Simulation summary

We ran r2SCAN+rVV10 on monoclinic NaCrP<sub>2</sub>Se<sub>6</sub> in C2, #5 and found that its local magnetic moment on Cr is 2.89 μ_B.

We ran r2SCAN on tetragonal YTiGe(101) surface in I4/mmm, #139 (terminated by half a layer of Y over Ti and, on the other side, terminated by half a layer of Y over Ge) and found that its averaged surface energy E<sub>surf</sub> is 1.78 J m⁻² and its isotropic part of the mean tensile surface stress is 1.2 N/m.

We ran r2SCAN on hexagonal Ho<sub>5</sub>Ge<sub>3</sub>C(10-11) surface in P6<sub>3</sub>/mcm, #193 (terminated by half a layer of C over Ho) and found that its work function is 2.82 eV.

We ran r2SCAN+rVV10 with HSE06 band edges on interstitial Te in KLaTe2 in R-3m (in the growth that favours it most) (remark: further charges may be stable) and found that its defect formation energy at the valence band maximum (q = +2) is 0.99 eV, its defect formation energy at the valence band maximum (q = +1) is 1.25 eV, its defect formation energy at the valence band maximum (q = 0) is 1.49 eV, its defect formation energy at the valence band maximum (q = -1) is 3.89 eV and its defect formation energy at the valence band maximum (q = -2) is 5.79 eV.

We ran r2SCAN on the (001) surface of monoclinic Cr3Se4 in C2/m (ending in Cr over Se) and found that its work function is 3.90 eV.

We ran HSE06 on a learned potential's paths on interstitial K diffusion in benitoite-type KCaP<sub>3</sub>O<sub>9</sub> (ion charge: 1, path: the easiest) and found that its migration energy barrier is 1.11 eV.

We ran HSE06 on Be vacancy in Be2Si2As3P in C2 (remark: further charges may be stable) and found that its acceptor ionization energy (0/1-) is 0.52 eV, its transition level ε(0/1-) measured down from the CBM is 1.08 eV, its transition level ε(1-/2-) measured from the VBM is 0.92 eV and its transition level ε(1-/2-) measured down from the CBM is 0.69 eV.

We ran r2SCAN with HSE06 band edges on a missing Li atom (v<sub>Li</sub>) in ferroelectric LiTaO<sub>3</sub> (Δμ at the growth limit of lowest defect ΔH<sub>f</sub>) (remark: further charges may be stable) and found that its defect formation enthalpy with the Fermi energy at midgap is 0.38 eV.

When a defect pair of Mg on a lattice site and Sn on a lattice site (Mg<sub>C</sub>–Sn<sub>C</sub>) in cubic diamond (C) is calculated with r2SCAN, the E<sub>b</sub> (Mg<sub>C</sub><sup>1+</sup> + Sn<sub>C</sub><sup>0</sup> -> (Mg<sub>C</sub>-Sn<sub>C</sub>)<sup>1+</sup>, energy cost of separating the pair) is 4.90 eV, the E<sub>b</sub> (Mg<sub>C</sub><sup>0</sup> + Sn<sub>C</sub><sup>0</sup> -> (Mg<sub>C</sub>-Sn<sub>C</sub>)<sup>0</sup>, energy cost of separating the pair) is 5.28 eV, the E<sub>b</sub> (Mg<sub>C</sub><sup>1-</sup> + Sn<sub>C</sub><sup>0</sup> -> (Mg<sub>C</sub>-Sn<sub>C</sub>)<sup>1-</sup>, energy cost of separating the pair) is 2.87 eV and the E<sub>b</sub> (Mg<sub>C</sub><sup>2-</sup> + Sn<sub>C</sub><sup>0</sup> -> (Mg<sub>C</sub>-Sn<sub>C</sub>)<sup>2-</sup>, energy cost of separating the pair) is 0.72 eV.

When the (111) surface of FeCo in Fd-3m (ending in Fe over Co) is calculated with r2SCAN, the surface relaxation Δz of the outer Fe atoms (relative to the slab center, outward positive) is -0.12 angstrom.

When the (110) surface of Fe14GaGe in Cmmm (ending in 4 Fe over Fe3Ga) is calculated with r2SCAN, the work function is 3.92 eV.

We ran HSE06 on the (001) surface of Sc2GeS4 in Pnma (ending in Ge over S and S, from the bulk band edges) and found that its EA is 3.58 eV.

We ran DD-RSH-CAM on a missing O atom (v<sub>O</sub>) in tetragonal Zr<sub>3</sub>GeO<sub>8</sub> in I-42m, #121 (on the 8i (0.21, 0.21, 0.41) site) and found that its ZPL energy for hole capture by the -1 charge state is 5.84 eV, its relaxation energy for hole capture in charge state -1 is 0.88 eV, its mean phonon energy of the q → q + 1 hole-capture transition with q = -1 is 66 meV, its lower bound to the Huang-Rhys S factor for hole capture at a centre in charge state -1 is 13.3, its ΔE<sub>b</sub> (classical, nonradiative hole capture, q = -1) is 7.02 eV and its luminescence band maximum for radiative capture of a hole by the defect with charge -1 is 4.96 eV.

When Cr3Si-type Mo<sub>3</sub>Si(110) surface (terminated by half a layer of Si over Mo) is calculated with r2SCAN, the directionally averaged tensile surface stress is 3.1 N/m.

When a missing Bi atom (v<sub>Bi</sub>) in cubic antiperovskite Sr<sub>3</sub>BiN is calculated with r2SCAN+rVV10 with HSE06 band edges (remark: further charges may be stable), the zero-phonon energy for electron capture at a centre of charge +2 is 0.74 eV, the structural relaxation energy after a defect of charge +2 captures an electron is 0.29 eV, the mean phonon energy of the q → q − 1 electron-capture transition with q = +2 is 29 meV, the HR factor S, lower limit (e⁻ capture, charge state +2) is 10.1, the classical NMP barrier (e⁻ capture, initial charge state +2) is 0.18 eV and the PL peak position for radiative electron capture by the +2 charge state is 0.45 eV.

When the O self-interstitial (O<sub>i</sub>) in beta-MgMoO<sub>4</sub> is calculated with r2SCAN with HSE06 band edges (remark: further charges may be stable), the transition level ε(2+/1+) measured from the VBM is 0.36 eV, the transition level ε(2+/1+) measured down from the CBM is 4.84 eV, the transition level ε(1+/0) measured from the VBM is 1.67 eV, the donor ionization energy (1+/0) is 3.53 eV, the transition level ε(0/2-) measured from the VBM is 3.04 eV and the transition level ε(0/2-) measured down from the CBM is 2.16 eV.